Simulation summary

KNaNiF4 (space group I4mm); PW91; reciprocal of the direction-averaged inverse hole effective mass: 1.248 m_e; maximum site-projected spin moment: 1.689 μ_B